[DFT (PBEsol)] CdBr₃ (C2): electron effective mass = 0.84 mₑ
[r2SCAN+D3(BJ)] MoH₃F₃ (R3m): electron effective mass = 2.89 mₑ
[LAK] Ga4Al3As7 (R3), at 6 GPa (remark: doubtful: the result may owe much to the strain of another method's geometry): electron effective mass = 0.37 mₑ
[PBEsol+D3(BJ)] oxygen (O) (C2/m), at p = 3 GPa (remark: doubtful): electron effective mass = 1.35 mₑ
[rVV10] C₁₆H₄Cl₄N₄ (P-1), at p = 0.5 GPa: electron effective mass = 2.80 mₑ
[MS-PBEl] C4H7I2NS2 (Cc), at 5 GPa (remark: doubtful): electron effective mass = 5.09 mₑ
[DFT (PBEsol)] Al₂Ti₂O₇ (C2/c): electron effective mass = 2.47 mₑ
[r2SCAN-L] Na2LaYSe4 (P2/m) (remark: doubtful): electron effective mass = 0.59 mₑ
[DFT (PBEsol)] Ba₂SrP₂O₈ (R-3m): electron effective mass = 0.85 mₑ
[HSE06 hybrid DFT] Zn₂TeSO₈ (P-4m2): electron effective mass = 0.55 mₑ
[r2SCAN+D3(BJ)] PbSnZn₂Te₄ (P3m1): electron effective mass = 0.53 mₑ
[r2SCAN meta-GGA] Na₂GaH₅ (P4/mmm): electron effective mass = 0.38 mₑ